Computed values

When an added Si atom (bonded to 4 Si at 2.16 to 2.25 Å; 6.9 Å into the 4H-SiC from the interface) at Si on C's site (charge +1; spin moment 1 μB; 6.9 Å into the 4H-SiC from the interface) in a stack of 4H-SiC(11-20)/SiO2 interface structure is calculated with HSE06 (remark: one small model of the interface), the q_IAO(Si) in the ground state is -0.12 e.

We ran HSE06 on a Si atom (bonded to 4 Si at 2.36 to 2.42 Å; 2.4 Å from the defect's centre; 1.5 Å into the Si from the interface) at a Si vacancy (charge -1; spin moment 1 μB; 0.9 Å into the Si from the interface) in a stack of SiO2 film on the Si(111) substrate (remark: one small model of the interface; the carrier is trapped on other atoms nearby) and found that its q_IAO(Si) in the ground state is -0.19 e.

When an added Si atom (bonded to 1 O at 1.57 Å and 2 As at 2.29 to 2.41 Å; 0.9 Å into the In0.5Ga0.5As from the interface) at a Ga dangling bond (backed by two As and one O) with Si in place of the Ga (charge +2; 0.9 Å into the In0.5Ga0.5As from the interface) in a stack of Al2O3/In0.5Ga0.5As(001) with the substrate ending in a cation plane is calculated with HSE06 (remark: one small model of the interface; the alloy is an ordered stand-in; includes a wider rearrangement of the stack; the defect has rebonded away from its first site), the q_IAO(Si) in the ground state is 0.97 e.